Simulation summary

HfSSe, Se_S^0 in a sheet, 36-atom cell, chemical potentials of the pure elements; MACE-MPA-0 (machine-learned potential); formation energy: 0.32 eV
ordered Cd0.5Hg0.5Te (space group P3m1), Te_Cd^0, 36-atom cell, chemical potentials of the pure elements; DFT-r2SCAN; formation energy: 2.44 eV
RuIrBr6 (space group P-31m), Ir_i^0, 24-atom cell, chemical potentials of the pure elements; PBE+D3(BJ); formation energy: 3.27 eV
L10 PtPd (space group P4/mmm), neutral Pd-on-Pt antisite, under -0.5% of biaxial strain in the (001) plane, 32-atom cell, Pd-rich; PET-MAD-S 1.6 (machine-learned potential); formation energy: -0.12 eV